DFT results

## Ru interstitial in hydrogenated amorphous silicon nitride (a-SiN:H, 20 at.% H), charge state +3, EF at midgap, averaged over the lowest-energy site of each cell
DD-PBE0 on r2SCAN geometries results
remark: not checked against measurements; the glass is a bond-switching model; charge or spin leaves the guest in some cells; the guest binds to a flaw of the glass in some cells; this method may prefer other sites
dissolution energy with respect to a free Ru atom: 0.66 eV

## slab of hexagonal wurtzite AlN(0001) in contact on both sides with the Zr-terminated surface of short-circuited ZrB2(0001) electrodes, thickness = 8 cation planes, misfit strain applied to the AlB2-type ZrB2 electrodes, abrupt interfaces and a single domain assumed
TASK on r2SCAN+rVV10 geometries results
remark: the same calculation in HSE06 missed its lab check
electron barrier Φe at the interface with negative bound polarization charge: 1.35 eV
electron Schottky barrier height with polarization pointing toward the interface: 3.62 eV
EF − EV at the interface that the polarisation points away from: 4.72 eV
hole SBH at the interface on the head side of the polarization vector: 2.45 eV

## HBr-mediated Ga–P bond scission in the GaP model cluster Ga(OH)2(H2O)-PH2 in water, 3 additional explicit water molecules, 1 M preassociated etchant, incoming ligand binds to the metal first
LC-ωPBE-D3(BJ)/SMD//B3LYP-D4 results
remark: this method missed its lab check; includes the metal's uptake of water; the metal may hold too few waters
Gibbs free energy of the reactant complex relative to the separated reactants at 25 °C: -24.7 kJ mol⁻¹
G(TS1) − G(separated reactants) for Ga–Br formation at 25 °C: -6.2 kJ mol⁻¹
G(first intermediate) − G(separated reactants) at 25 °C (intermediate with the bond intact and a new non-water group on the metal): -49.6 kJ mol⁻¹
Gibbs free energy of TS2 (3 H transfers) relative to the separated reactants at 25 °C: 11.5 kJ mol⁻¹
second-intermediate free energy referenced to the free reactants (bond not yet broken, entering group other than water bonded to the metal, 25 °C): -30.7 kJ mol⁻¹
product-complex free energy at 25 °C, referenced to the free reactants: -46.4 kJ mol⁻¹

## the reaction Si3H8* → SiH3SiH2SiH2* + H* on Ni/Si-terminated NiSi(111) precovered with 2.6 Si per nm², 1.16 nm² cell
rev-vdW-DF2 results
Si-H bond length in the transition state (breaking bond): 1.71 Å
transition-state imaginary-mode wavenumber with immobile slab atoms, sign dropped: 247 cm-1
q_ads(TS), net Bader charge: -0.25 e
zero-point vibrational energy correction to the forward reaction barrier: -0.10 eV